Calculated properties

Crystal  Space group  Functional  Magnetic moment per atom [Bohr magnetons per atom]
cubic Cs2BaSiO4  #198  r2SCAN  0.00
trigonal Li24Hf12AsN23  #157  r2SCAN  0.00